Simulation summary

β-SiC, Pt dopant on a Si site (Pt$_{Si}$), 3C polytype, charge +1, spin 1/2, about C1 symmetry, nucleus: Si with 4 C at 1.86 to 1.88 Å, 3.12 Å from the atom with the most spin by PBEsol on HSE06 geometries (remark: the isotropic part lacks core polarization) → A$_{iso}$(²⁹Si) 4.37 MHz, anisotropic ²⁹Si hyperfine constant b (A∥ = a + 2b) 0.00 MHz